Formula; Symmetry; Functional; Calculated energy band gap [eV]; measured
cubic TiS2; Fd-3m; DFT-HSE06; 0.2; TiS2 (P-3m1): band gap 0.2 eV (approximate, degenerate semiconductor)
LuNbPd2Sn2; I-42d; DFT-HSE06; 0.9; -
Ba5IrGa5; P-6m2; DFT-r2SCAN; 0.0; -
Li2PtH6; Fm-3m; DFT-r2SCAN; 3.3; -
Zr5Ga3Si; P63/mcm; DFT-r2SCAN; 0.0; -
LiZnAl3P4; P-42m; r²SCANh; 2.2; -
Ca2TiGeO6; R-3; DD-r²SCANH with spin-orbit coupling; 5.7; -
Rb2PdH6; Fm-3m; DFT-HSE06; 4.5; -
Rb3CrO3; P6_3/mcm; DFT-r2SCAN; 0.0; -
Bi3SbI4; Cm; DFT-HSE06; 1.3; -
wurtsalt ZnZrN2; -; DFT-r2SCAN; 2.5; -
Mg5Be2B12; R-3m; DFT-PBE; 0.0; -